Calculated properties

crystal & case & method & remark & coverage-induced shift of the transition-state energy from its clean-surface value, both relative to the gas phase [eV] \\
\hline
reaction Ru(PF3)* → Ru* + PF3* on Ru(0001) precovered with 5.9 CO per nm² & 1.02 nm² cell & RPBE//rev-vdW-DF2 & the clean surface's value is doubtful & 0.85 \\
reaction Mo((CH3)3CN)2(N(CH3)2)2* → Mo((CH3)3CN)(N(CH3)2)2* + (CH3)3CN* on Mo(110) precovered with 9.1 O per nm² & 1.75 nm² cell & optB88-vdW//rev-vdW-DF2 & the same calculation in rev-vdW-DF2 missed its lab check on clean surfaces' barriers; the clean surface's cell may differ in width & 1.57 \\